compound	system	functional	remark	EFS^seg, bulk TiSi2 substitutional site to TiSi2 fracture surface (negative if bound) [eV]
Ni substituting for Si at the coincidence interface of C54 TiSi2(001) with Si-terminated 3C-SiC(111)	one solute atom per 0.59 nm², matched at 3:7 surface cells, rotated by 10.7°, SiC strained by 1.6% and 1%, with a the shortest axis and c the longest	r2SCAN	not checked against measurements; an idealized interface, with no sites tried inside the SiC	-2.37